Calculated properties

We ran r²SCAN on barium iron tantalate in #123 and found that its magnetic moment per atom is 0.00 Bohr magnetons per atom.